compound	case	method	remark	lg K for complex formation at 25 °C
the aqueous equilibrium [Co(NH3)5(H2O)]²⁺ + NH3 ⇌ [Co(NH3)6]²⁺ + H2O	-	LC-ωPBE-D3(BJ)/SMD//B3LYP-D4 with no outer waters	the same calculation in ωB97M-V/SMD missed its lab check; the method's mean absolute error on like measurements is 8.8 log units	2.3
aqueous-phase conversion of [Ga(H2O)6]³⁺ to [Ga(C5HF6O2)(H2O)4]²⁺ by uptake of C5HF6O2⁻ and loss of 2 H2O	ligand, in any protonation state: hexafluoroacetylacetonate	PBE0-D3(BJ)/SMD//B3LYP-D4 with no outer waters	the same calculation in ωB97M-V/SMD missed its lab check; the method's mean absolute error on like measurements is 8.8 log units	9.9
inner-sphere complexation of [MnF(H2O)5]²⁺ with F⁻ in water to give [MnF2(H2O)4]⁺ and H2O	-	r2SCAN-D4/SMD//B3LYP-D4 with no outer waters	the same calculation in ωB97M-V/SMD missed its lab check; the method's mean absolute error on like measurements is 8.8 log units	26.6
solution-phase equilibrium CH2N5⁻ + [Ru(H2O)6]²⁺ ⇌ [Ru(CH2N5)(H2O)5]⁺ + H2O (solvent: water)	ligand, in any protonation state: 5-aminotetrazolate	r2SCAN-D4/SMD//B3LYP-D4 with 12 explicit outer waters	the same calculation in ωB97M-V/SMD missed its lab check; the method's mean absolute error on like measurements is 1.9 log units; a structure keeps a stray imaginary mode	14.7